Simulation summary

Crystal, Case, Functional, Remark, Result
(0001)-oriented β-Si3N4 with surface concentrations of 6.0 × 10¹⁴ NH2/cm² and 6.0 × 10¹⁴ NH/cm², "N atom (in C4H12N2Si; bonded to 2 C and Si; N-C 1.38 to 1.45 Å, N-Si 1.75 Å) of the adsorbed product of the step N-SiH(NMe2)2* + H → N-SiH(NMe2)(NMeCH2)* + H2 (earlier: SiH(NMe2)3 binds at N-H and loses NMe2 as HNMe2), coverage 0.67 × 10¹⁴ cm⁻²", PBEsol ΔSCF on r²SCAN+rVV10 geometries, "its lab check passed, but had no case like this; the product may have lower forms", "N 1s binding energy (referenced to the vacuum level of the adsorbate-free surface, calibrated to one measured line) 403.22 eV; ΔBE(N 1s) vs. the substrate peak 2.67 eV"
"bare, unpassivated (-111) surface of the monoclinic polymorph of ZrO2", "N atom (bonded to 2 C and Zr; one of 2 alike) of intact adsorbed Zr(NMe2)4, coverage 0.75 × 10¹⁴ cm⁻²", PBEsol ΔSCF on r²SCAN+rVV10 geometries, "its lab check passed, but had no case like this; at best metastable, as a reacted form is lower", "N 1s binding energy (referenced to the vacuum level of the adsorbate-free surface, calibrated to one measured line) 402.51 eV"
"hydroxylated monoclinic HfO2(001), with 7.6 bridging OH per nm²", "N atom (in C8H25N4Sn; bonded to H, 2 C and Sn; donating an H bond to O) of reacted Sn(NMe2)4 (turned into C8H25N4Sn (with H from the slab, on Hf and O)), coverage 0.95 per nm²", r²SCAN ΔSCF on r²SCAN+rVV10 geometries, "its lab check passed, but had no case like this; other products may be lower", "N 1s binding energy (referenced to the vacuum level of the adsorbate-free surface, calibrated to one measured line) 404.91 eV"